tetragonal PbSn2Si5 in P-42m, uniaxial [001] strain of -2.25% by DFT (r2SCAN) => wavenumber of the lowest-lying optical phonon at the Brillouin zone centre (negative if imaginary) 58.97 cm⁻¹
trigonal In3AlAs2Bi2 in P3m1 by DFT-PBEsol => wavenumber of the lowest-lying optical phonon at the Brillouin zone centre (negative if imaginary) 16.03 cm⁻¹
LiAgAl2Te4 in I-4 by PET-OMAD-S (machine-learned potential) => wavenumber of the lowest-lying optical phonon at the Brillouin zone centre (negative if imaginary) 37.02 cm⁻¹
hexagonal Ca3Na3P2Sb in P-62m by PET-OMat-S (machine-learned potential) => wavenumber of the lowest-lying optical phonon at the Brillouin zone centre (negative if imaginary) 93.93 cm⁻¹
tetragonal Hf2Pb3O7 in I4/mmm by hybrid DFT (HSE06) => wavenumber of the lowest-lying optical phonon at the Brillouin zone centre (negative if imaginary) -104.4 cm⁻¹
monoclinic Mg2Ca2Sr2AsP3 in Cm, under +1.5% shear between [001] and [010] by DFT-PBEsol => wavenumber of the lowest-lying optical phonon at the Brillouin zone centre (negative if imaginary) 81.79 cm⁻¹
Rb2NaCaF6 in Fm-3m, at 6 GPa by DFT (r2SCAN) => wavenumber of the lowest-lying optical phonon at the Brillouin zone centre (negative if imaginary) -43.46 cm⁻¹
orthorhombic Ga2SrO4 in Pnma by DFT-PBEsol => wavenumber of the lowest-lying optical phonon at the Brillouin zone centre (negative if imaginary) 83.92 cm⁻¹, average high-frequency dielectric constant 4.457, n_∞ (orientational average) 2.111
rhombohedral Ni2Ti2GeSi in R3m, in the unit cell of Ti2Pt2GeSi by SevenNet-l3i5 (machine-learned potential) => wavenumber of the lowest-lying optical phonon at the Brillouin zone centre (negative if imaginary) 59.82 cm⁻¹
rhombohedral Al4In3P4As3 in R3m by DFT-PBEsol => wavenumber of the lowest-lying optical phonon at the Brillouin zone centre (negative if imaginary) 32.29 cm⁻¹
rhombohedral Zn2SiGeSe6 in R3, uniaxial [0001] strain of +1.5% by PET-OMat-S+D3(BJ) (machine-learned potential) => wavenumber of the lowest-lying optical phonon at the Brillouin zone centre (negative if imaginary) 56.95 cm⁻¹
orthorhombic CoNb2Ti in Imm2 by DFT-PBEsol => wavenumber of the lowest-lying optical phonon at the Brillouin zone centre (negative if imaginary) 109.7 cm⁻¹
Y4AgAl3 in I4/mmm by DFT-PBEsol => wavenumber of the lowest-lying optical phonon at the Brillouin zone centre (negative if imaginary) 49.88 cm⁻¹
LaRu2GeP in I4mm by DFT-PBEsol => wavenumber of the lowest-lying optical phonon at the Brillouin zone centre (negative if imaginary) 116.1 cm⁻¹
rhombohedral BaCsF3 in R3c, in the unit cell of FrBaF3 by hybrid DFT (HSE06) => wavenumber of the lowest-lying optical phonon at the Brillouin zone centre (negative if imaginary) 43.79 cm⁻¹
orthorhombic CrMgO4 in Cmcm by DFT (r2SCAN) => wavenumber of the lowest-lying optical phonon at the Brillouin zone centre (negative if imaginary) 133.6 cm⁻¹, average lattice thermal conductivity at 300 K 9.660 W m-1 K-1, average lattice thermal conductivity of the isotopically pure crystal at 300 K 9.758 W m-1 K-1
ferroelectric LiNbO3 in R3c, at 12 GPa by DFT-PBEsol => wavenumber of the lowest-lying optical phonon at the Brillouin zone centre (negative if imaginary) 173.6 cm⁻¹, average lattice thermal conductivity at 300 K 7.652 W m-1 K-1, κ_L perpendicular to c at 300 K 7.045 W m-1 K-1, c-axis lattice thermal conductivity at 300 K 8.868 W m-1 K-1, average lattice thermal conductivity of the isotopically pure crystal at 300 K 7.668 W m-1 K-1; vs observed: LiNbO3 (R3c) at ambient pressure: thermal conductivity 0.042 W/(cm K) (300 K), thermal conductivity 4.5 W/(m K) (single crystal, in the basal plane, 300 K), thermal conductivity 4.4 W/(m K) (single crystal, along c, 300 K)
monoclinic Pb2SrO2I2 in C2/m, (001) biaxial strain, ε_∥ = +3%, ε_⊥ = 0 by r2SCAN+rVV10 => wavenumber of the lowest-lying optical phonon at the Brillouin zone centre (negative if imaginary) 30.03 cm⁻¹
tetragonal NiPtY2 in P4/mmm by MACE-MPA-0 (machine-learned potential) => wavenumber of the lowest-lying optical phonon at the Brillouin zone centre (negative if imaginary) 75.18 cm⁻¹
monoclinic YHOSe in P21/m, (001) biaxial strain, ε_∥ = -4.5%, ε_⊥ = 0 by MACE-MPA-0+D3(BJ) (machine-learned potential) => wavenumber of the lowest-lying optical phonon at the Brillouin zone centre (negative if imaginary) 86.92 cm⁻¹
orthorhombic WO3 in Pbcm by DFT-PBEsol => wavenumber of the lowest-lying optical phonon at the Brillouin zone centre (negative if imaginary) -25.40 cm⁻¹
trigonal Al2In4PN5 in P3m1 by PET-MAD-S 1.6 (machine-learned potential) => wavenumber of the lowest-lying optical phonon at the Brillouin zone centre (negative if imaginary) 45.87 cm⁻¹
monoclinic Cd4S3Te in Cm, uniaxial [100] strain of -1.5%, laterally clamped by DFT-PBEsol => wavenumber of the lowest-lying optical phonon at the Brillouin zone centre (negative if imaginary) 26.92 cm⁻¹
V2CdCl6 in C2/m by HSE06+D3(BJ) (remark: not the ground state) => wavenumber of the lowest-lying optical phonon at the Brillouin zone centre (negative if imaginary) 49.35 cm⁻¹